Computed values

Cl at the Σ11 (332)[1-10] symmetric tilt grain boundary in bcc Mo, 1.07 solute atoms per nm² by r²SCAN (remark: this method missed its lab check) → segregation energy at the most favorable segregation site, referenced to the lowest-energy bulk Mo site (negative means segregation is favorable) -1.83 eV